First-principles data

When trigonal Ga3InSe2Te2 (P3m1) (uniaxially strained by +1% along [0001]) is calculated with HSE06@PBE (remark: doubtful: the step to a band edge, which was taken from another method's bands, may not hold here), the theoretical direct gap E_g,dir is 0.310 eV.